Mn₄As₃ [C2/m] was studied in r2SCAN, where its magnetic moment per atom equals 0.60 Bohr magnetons per atom.
SrInNbO₅ [C2/c] was studied in r2SCAN, where its b-axis electron effective mass equals 0.50 m0, its conduction-band effective mass at 6° from [101] equals 0.58 m0 and its effective mass of electrons in the [101̄] direction equals 0.95 m0.
Within r2SCAN, BiRuO₄ [C2/c] is found to have an EFG Vzz (Bi) of -45.6 ×10²¹ V/m², an asymmetry parameter η of the Bi EFG tensor of 0.33, an absolute value of eQV_zz/h at the bismuth nucleus of 465 MHz, a frequency of the uppermost Bi NQR line of 76.8 MHz, an EFG Vzz (Ru) of -3.16 ×10²¹ V/m² and an asymmetry parameter η of the Ru EFG tensor of 0.22.
Within r2SCAN, Mg2FeCoGe2 [Ibam] is found to have a bulk modulus of 82 GPa.
Zr₃C₂O [C2/m] was studied in r2SCAN, where its number of 4d electrons per zirconium atom in filled states equals 2.7, its barycentre of the filled part of the Zr 4d band referenced to the Fermi energy equals -3.88 eV, its number of 2p electrons per carbon atom in filled states equals 3.3, its barycentre of the filled part of the C 2p band referenced to the Fermi energy equals -3.48 eV, its number of 2p electrons per oxygen atom in filled states equals 5.0 and its barycentre of the filled part of the O 2p band referenced to the Fermi energy equals -6.44 eV.
Ba₂Mg₃GaSn₄ [P4̄m2] was studied in r2SCAN, where its ρ × λ (worst axis) equals 801 ×10⁻¹⁶ Ω m².
Within r2SCAN, Ca₂RhSn₂ [C2/m] is found to have an elastic stiffness C46 of 2.9 GPa.
Ru-99 Moessbauer spectrometry of Y₂Ru₂Zn₂C [C2/m] was studied in r2SCAN, where its chemical isomer shift of Ru relative to ruthenium metal equals -0.06 mm/s, its electric quadrupole interaction parameter eQV_zz for ruthenium equals -0.21 mm/s, its EFG Vzz (Ru) equals -2.66 ×10²¹ V/m² and its asymmetry parameter η of the Ru EFG tensor equals 0.82.
Within r2SCAN+U, Ni₂ScTaO₆ [R3] is found to have a Ta–O nearest-neighbor distance of 1.93 angstrom, a Ni–O nearest-neighbor distance of 2.03 angstrom and a Sc–O nearest-neighbor distance of 2.03 angstrom.
YHfAg₄ [P4/mmm] was studied in r2SCAN, where its Hf-site μ_spin magnitude (incl. SOC) equals 0.17 μ_B.
Rb₃NdDy₂S₆ [C2/m] was studied in HSE06 (remark: 4f levels left out), where its calculated direct gap Eg^dir equals 3.53 eV.
Within r2SCAN, Ca4PdAgAu2 [R-3m] is found to have a density of states at the Fermi level with spin-orbit coupling of 0.69 per eV per atom.
PtRuO₄ [Cmmm] was studied in r2SCAN, where its spin-orbit-corrected cohesive energy E_coh equals 4.71 eV/atom.
FrCoO₂ [Cmcm] was studied in r2SCAN+U shifted to the HSE06 gap, where its static refractive index n(0) equals 1.82, its electronic dielectric constant equals 3.32, its n at 589 nm equals 1.88, its birefringence Δn at long wavelengths equals 0.327, its birefringence Δn at 589 nm equals 0.383 and its Abbe no. equals 21.
BaZnGa [C2/m] was studied in r2SCAN, where its EFG Vzz (Ba) equals 6.36 ×10²¹ V/m², its asymmetry parameter η of the Ba EFG tensor equals 0.20, its absolute value of eQV_zz/h at the barium nucleus equals 36.3 MHz, its frequency of the uppermost Ba NQR line equals 18.3 MHz, its EFG Vzz (Zn) equals 4.84 ×10²¹ V/m² and its asymmetry parameter η of the Zn EFG tensor equals 0.47.
AlTiV₂O₆ [R3] was studied in r2SCAN+U, where its cell volume per atom equals 9.9 Å^3/atom.